[DFT (r2SCAN)] Rb2Mn3Ge5O14 (P1): net moment = 0.2 μB per atom